DFT results

[LDA] NaIrS2 (R3m): cell volume per atom = 17.5 Å³ per atom
[PBEsol] Ta4GeSi (I422): cell volume per atom = 16.2 Å³ per atom
[PET-OMAD-S (machine-learned potential)] Ba2Rh4Ge2AsP (Amm2): cell volume per atom = 20.4 Å³ per atom
[HSE06] BSi2P (I-42d), at 8 GPa: cell volume per atom = 14.3 Å³ per atom